First-principles data

Task: estimate the LDA result for fluorite-type silica (remark: doubtful: it includes the strain energy of another functional's geometry).
Answer: ΔH$_f$ -2.06 eV per atom
As measured, SiO2 (phase not stated) has a formation enthalpy of -910.9 kJ/mol, or -3.147 eV/atom (298 K).